Calculated properties

| compound | symmetry | case | theory | remark | result | experimental value |
|---|---|---|---|---|---|---|
| Pb2Bi2AsPO10 | P1 | - | DFT (PBEsol) | - | longitudinal speed of sound in a polycrystal 3.069 km/s; transverse speed of sound in a polycrystal 1.787 km/s; elastic Debye temperature 236.4 K | - |
| Hf5VRu4 | P4/mmm | (110) slab, 6.8 Å thick film | r2SCAN meta-GGA | - | density of states within about 0.2 eV of the Fermi level 0.660 states/eV per atom; spin polarisation near the Fermi level -6.71 %; largest spin moment on one atom 2.723 μB | - |
| La2IrRhP2O2 | P-4m2 | In substituting for Rh, 1 in 4 | r2SCAN meta-GGA | - | substitution energy 3.2 eV | - |
| Co4Pt3 | I4/mmm | (001) slab, 12.5 Å thick film | DFT (PBEsol) | - | work function 5.6 eV | - |
| SrIrGe3 | I4mm | - | SG4 | - | density of states within about 0.2 eV of the Fermi level 0.343 states/eV per atom | - |
| AlB2-type zirconium boride | P6/mmm | Zn atom occupying a Zr lattice site, 1 in every 8 substituted | r2SCAN+rVV10 | - | substitution energy 5.0 eV | - |
| Fe6Co2N | I4/mmm | - | DFT (PBEsol) | - | bulk modulus 199 GPa | - |
| RhCo4Ga5 | P4/mmm | neutral vacancy on the Rh sublattice, simulation box of 40 atoms | r2SCAN meta-GGA | - | mean outward shift of the defect site's first shell of neighbours -0.026 Å; largest shift of a host atom 0.054 Å | - |
| SrAgBiSe3 | P2_1/m | Sn atom occupying a Bi lattice site, 1 in every 4 substituted | mBEEF | doubtful: it includes the strain energy of another functional's geometry | substitution energy 0.4 eV | - |
| Te | P212121 | (010) surface, 17.0 Å film | WC | - | electron affinity 4.4 eV | Te (P3121): electron affinity = 4.6 eV |
| Sb4SiSe7S | R3m | - | HSE06 hybrid DFT | - | energy of formation -0.3 eV per atom | - |
| YB2C | Pbam | - | PET-OMAD-S (machine-learned potential) | - | volume 11 Å³ per atom | - |
| HfNb2Mo | P4/mmm | (110) slab, 6.8 Å thick film | DFT (PBEsol) | - | surface energy 2.3 J/m² | - |
| Pb5Se2Te3 | R-3m | (11-20) slab, 4.5 Å thick film | r2SCAN+rVV10 | - | electron affinity 3.4 eV | - |
| HfNAt | Pmmn | - | sX-LDA | - | theoretical band gap 1.5 eV | - |
| rutile germanium oxide | P4_2/mnm | Rh atom occupying a Ge lattice site, 1 in every 16 substituted | HSE06 hybrid DFT | doubtful | theoretical widest gap near the Fermi level 1.862 eV | undoped GeO2 (rutile, P42/mnm): band gap = 4.68 eV |
| In3Al2P5 | Cm | (010) slab, 6.1 Å thick film | PET-MAD-S 1.6 (machine-learned potential) | - | surface energy 0.9 J/m² | - |
| VMo8 | I4/mmm | (100) slab, 9.3 Å thick film | DFT (PBEsol) | - | surface energy 3.6 J/m² | - |
| AgBSe2 | P-1 | - | PET-MAD-S 1.6+D3(BJ) (machine-learned potential) | without LO-TO splitting | top optical phonon 855 cm⁻¹ | - |
| Ru5NiAl6 | P4/mmm | Au atom occupying a Ru lattice site (site 2 of 3), 1 in every 20 substituted | DFT (PBEsol) | - | density of states within about 0.4 eV of the Fermi level 0.595 states/eV per atom | - |
| InGa3Se3S | - | neutral Ga-on-In antisite in a sheet, 32-atom cell, from the pure elements | HSE06 hybrid DFT | doubtful: it includes the strain energy of another functional's geometry | defect formation energy -0.3 eV | - |
| TaPt2Si3 | - | (010) film, about 9 Å thick (on the ordered crystal's own axes) | DFT-LDA | - | work function 4.1 eV | - |
| Sb2Se2Te | R-3m | S atom occupying a Te lattice site, 1 in every 7 substituted | optB88-vdW | doubtful: it includes the strain energy of another functional's geometry | substitution energy -0.4 eV | - |
| LaRu2Si2N | I4/mmm | (100) surface, 4.1 Å film | r2SCAN+SOC | - | work function 4.2 eV | - |